Within CCSD(T)//ωB97X-D3(BJ), the gas-phase dissociative electron attachment e⁻ + SiMe(NEt2) → SiMe⁻ + NEt2 (remark: not checked against measurements) is found to have a thermochemical threshold energy at 0 K of 3.21 eV.

the gas-phase ion-pair formation e⁻ + Ni(CO)(N2) → Ni(N2)⁻ (as loosely held pieces) + CO⁺ + e⁻ was studied in B2GP-PLYP-D3(BJ)//ωB97X-D3(BJ) (remark: not checked against measurements; the double hybrid and the other functionals disagree), where its thermochemical threshold energy at 0 K equals 17.10 eV.

Within B2GP-PLYP-D3(BJ)//ωB97X-D3(BJ), the reaction PbBr3(g) + e⁻ → PbBr2⁻(g) + Br(g) (remark: not checked against measurements) is found to have a thermochemical threshold energy at 0 K of -1.00 eV.

the gas-phase dissociative electron attachment e⁻ + YMe3 → YMe2⁻ + CH3 was studied in PBE0-D3(BJ)//ωB97X-D3(BJ) (remark: not checked against measurements), where its thermochemical threshold energy at 0 K equals 1.88 eV.

Within ωB97M-V//ωB97X-D3(BJ), dissociative electron capture by gaseous GaCl3(CO) to form atomic chlorine and GaCl2(CO)⁻ (a loose cluster of fragments) (remark: not checked against measurements) is found to have a thermochemical threshold energy at 0 K of 1.17 eV.

dissociative ionization of gaseous SiO(OH) to SiO⁺ + OH + 2e⁻ by electron impact was studied in ωB97M-V//ωB97X-D3(BJ) (remark: not checked against measurements), where its thermochemical threshold energy at 0 K equals 13.98 eV.

the ionizing electron–Ti(GeH3)Cl3 collision producing TiCl3 + GeH3⁺ + 2e in the gas phase was studied in r2SCAN-D4//ωB97X-D3(BJ) (remark: not checked against measurements), where its thermochemical threshold energy at 0 K equals 9.90 eV.

Within r2SCAN-D4//ωB97X-D3(BJ), the gas-phase electron-impact dissociative ionization IrCl(PF3) + e⁻ → Cl⁺ + Ir(PF3) + 2e⁻ (remark: not checked against measurements) is found to have a thermochemical threshold energy at 0 K of 16.52 eV.

the gas-phase dissociative electron attachment e⁻ + InMe(SiH3) → In(SiH3) + CH3⁻ was studied in ωB97M-V//ωB97X-D3(BJ) (remark: not checked against measurements), where its thermochemical threshold energy at 0 K equals 1.23 eV.

Within r2SCAN-D4//ωB97X-D3(BJ), dissociative ionization of gaseous SnCl3(NC4H8) to SnCl3⁺ + NC4H8 + 2e⁻ by electron impact (ligand: pyrrolidino) (remark: not checked against measurements) is found to have a thermochemical threshold energy at 0 K of 10.92 eV.

Within CCSD(T)//ωB97X-D3(BJ), the gas-phase dissociative electron attachment e⁻ + GeCl(NMe2) → GeCl⁻ + NMe2 (remark: not checked against measurements) is found to have a thermochemical threshold energy at 0 K of 2.13 eV.

Within CCSD(T)//ωB97X-D3(BJ), the gas-phase dissociative ionization e⁻ + Si(allyl)H3 → SiH3 + allyl⁺ + 2 e⁻ (remark: not checked against measurements) is found to have a thermochemical threshold energy at 0 K of 11.15 eV.

the gas-phase ion-pair formation e⁻ + BH2Ph → BH2⁺ + Ph⁻ + e⁻ was studied in r2SCAN-D4//ωB97X-D3(BJ) (remark: not checked against measurements), where its thermochemical threshold energy at 0 K equals 12.51 eV.

the gas-phase dissociative ionization e⁻ + SbH2(NMe2) → SbH(NMe2)⁺ + H + 2 e⁻ was studied in PBE0-D3(BJ)//ωB97X-D3(BJ) (remark: not checked against measurements), where its thermochemical threshold energy at 0 K equals 9.32 eV.

the gas-phase ion-pair formation e⁻ + W(OMe)2 → W(OMe)⁺ + OCH3⁻ + e⁻ was studied in PBE0-D3(BJ)//ωB97X-D3(BJ) (remark: not checked against measurements; a ground state's spin is unsure), where its thermochemical threshold energy at 0 K equals 10.48 eV.

Within r2SCAN-D4//ωB97X-D3(BJ), the reaction PCl2Br(g) + e⁻ → PCl2⁻(g) + Br(g) (remark: not checked against measurements) is found to have a thermochemical threshold energy at 0 K of 1.20 eV.

Within ωB97M-V//ωB97X-D3(BJ), the gas-phase dissociative ionization e⁻ + AsH2(OiPr) → AsH(OiPr) + H⁺ + 2 e⁻ (remark: not checked against measurements) is found to have a thermochemical threshold energy at 0 K of 16.36 eV.

Within ωB97M-V//ωB97X-D3(BJ), the gas-phase electron-impact dissociative ionization e + AlHI2 → AlI2⁺ + H + 2e (remark: not checked against measurements) is found to have a thermochemical threshold energy at 0 K of 10.58 eV.

the gas-phase dissociative ionization e⁻ + ZrOBr2 → ZrOBr⁺ + Br + 2 e⁻ was studied in ωB97M-V//ωB97X-D3(BJ) (remark: not checked against measurements), where its thermochemical threshold energy at 0 K equals 11.50 eV.

the gas-phase dissociative electron attachment e⁻ + RuCpEt → RuEt⁻ + Cp was studied in ωB97M-V//ωB97X-D3(BJ) (remark: not checked against measurements; spin-contaminated), where its thermochemical threshold energy at 0 K equals 3.54 eV.

the gas-phase electron-impact dissociative ionization CoCl2(PH3) + e⁻ → Cl⁺ + CoCl(PH3) + 2e⁻ was studied in B2GP-PLYP-D3(BJ)//ωB97X-D3(BJ) (remark: not checked against measurements), where its thermochemical threshold energy at 0 K equals 15.91 eV.

the gas-phase ion-pair formation e⁻ + Ni(CO)3(N2) → Ni(CO)3⁻ + N2⁺ + e⁻ was studied in B2GP-PLYP-D3(BJ)//ωB97X-D3(BJ) (remark: not checked against measurements; spin-contaminated), where its thermochemical threshold energy at 0 K equals 15.39 eV.

Within r2SCAN-D4//ωB97X-D3(BJ), the gas-phase dissociative electron attachment e⁻ + ZnCpCl → ZnCp⁻ + Cl (remark: not checked against measurements) is found to have a thermochemical threshold energy at 0 K of 2.60 eV.

Within PBE0-D3(BJ)//ωB97X-D3(BJ), the gas-phase dissociative electron attachment e⁻ + GeMe3(OtBu) → GeMe2(OtBu) + CH3⁻ (remark: not checked against measurements) is found to have a thermochemical threshold energy at 0 K of 3.34 eV.

Within CCSD(T)//ωB97X-D3(BJ), the gas-phase dissociative ionization e⁻ + CHF2CN → CHF2 + CN⁺ + 2 e⁻ (parent molecule: difluoroacetonitrile) is found to have a thermochemical threshold energy at 0 K of 18.78 eV.

the gas-phase dissociative ionization e⁻ + CoMe(CO)4 → Co(CO)4 + CH3⁺ + 2 e⁻ was studied in ωB97M-V//ωB97X-D3(BJ) (remark: not checked against measurements; the double hybrid and the other functionals disagree), where its thermochemical threshold energy at 0 K equals 11.34 eV.

the gas-phase dissociative ionization e⁻ + AsH2(OiPr) → AsH(OiPr)⁺ + H + 2 e⁻ was studied in B2GP-PLYP-D3(BJ)//ωB97X-D3(BJ) (remark: not checked against measurements), where its thermochemical threshold energy at 0 K equals 10.46 eV.

Within CCSD(T)//ωB97X-D3(BJ), the gas-phase dissociative ionization e⁻ + GaMe(OSiH3) → GaMe + SiH3O⁺ (rearranged) + 2 e⁻ (remark: not checked against measurements) is found to have a thermochemical threshold energy at 0 K of 9.35 eV.

Within B2GP-PLYP-D3(BJ)//ωB97X-D3(BJ), the gas-phase ion-pair formation e⁻ + Pt(CO)3(PH3) → Pt(CO)2(PH3)⁻ + CO⁺ + e⁻ (remark: not checked against measurements) is found to have a thermochemical threshold energy at 0 K of 14.09 eV.

the gas-phase dissociative electron attachment e⁻ + Ta(NH2) → Ta⁻ + NH2 was studied in r2SCAN-D4//ωB97X-D3(BJ) (remark: not checked against measurements; an atom's spin-orbit lowering may be too small), where its thermochemical threshold energy at 0 K equals 3.90 eV.

the gas-phase electron-impact dissociative ionization e + InCl(NH2) → In(NH2)⁺ + Cl + 2e was studied in r2SCAN-D4//ωB97X-D3(BJ) (remark: not checked against measurements), where its thermochemical threshold energy at 0 K equals 10.33 eV.

the gas-phase dissociative ionization e⁻ + Si(iPr)3 → Si(iPr)2⁺ + iPr + 2 e⁻ was studied in r2SCAN-D4//ωB97X-D3(BJ) (remark: not checked against measurements), where its thermochemical threshold energy at 0 K equals 9.39 eV.